Simulation summary

- gaseous RhF2(NH2), name: amidodifluororhodium: ωB97X-D3(BJ) (remark: a ground state's spin is unsure) r(Rh-F) (center to ligand) 1.885 Å, Rh–N interatomic distance 1.833 Å, F–Rh–F angle 176 °, bond angle ∠(F–Rh–N) 92 °
- gaseous RhF2⁺, triplet, cation of: rhodium difluoride: ωB97X-D3(BJ) r(Rh-F) (center to ligand) 1.755 Å, F–Rh–F angle 180 °
- gaseous RhF(CO)3, name: tricarbonylfluororhodium: ωB97X-D3(BJ) Rh–F interatomic distance 1.953 Å, shortest central atom–ligand distance d(Rh–C) 1.851 Å, longest Rh(center)–C(ligand) distance 1.958 Å, minimum bond angle θ(C–Rh–C) 92 °, largest carbon–rhodium–carbon bond angle 175 °, narrowest C–Rh–F angle 88 °
- gas-phase RhF6···Si2H6 adduct formed prior to ligand exchange to RhHF5 and SiH3SiH2F, 2S + 1 = 4: ωB97X-D3(BJ) r(Rh–F) of the scissile bond 2.08 Å, Mayer bond order of the reaction's scissile Rh–F bond 0.30, r(Si–H) of the scissile bond 1.47 Å, Mayer bond order of the reaction's scissile Si–H bond 0.94, Rh-H internuclear distance for the bond formed in going from reactants to products 3.55 Å, Mayer bond order of the Rh–H bond formed in the reaction 0.00